First-principles data

When monoclinic MgYAg6 (#12) is calculated with PBEsol, the E_form is -0.21 eV atom⁻¹.
When trigonal Mg6Rh2Pd (#164) is calculated with HSE06, the mean density of states in a window of roughly ±0.2 eV centred on E_F is 0.196 states/eV per atom.
When hexagonal TiGa6 (#194) is calculated with r2SCAN+D3(BJ)-ATM, the mean density of states in a window of roughly ±0.4 eV centred on E_F is 0.370 states/eV per atom.
We ran r²SCAN on a (11-20)-oriented rhombohedral MgLa2SnO6 surface (#148) (11.4 Å thick) and found that its ionization energy is 6.21 eV.